Computed values

compound  system  method  remark  average ICOHP of the H-O bonds for added H coordinated to 1 O [eV]  mean H-O bond order (ICOBI) for added H bonded to 1 O
(001) surface of monoclinic WO$_3$, bare at first, then loaded with 2.8 HCl per nm²  simulation cell with a 1.08 nm² cross-section parallel to the surface  r²SCAN+rVV10  from a provisional projection  -8.88  0.71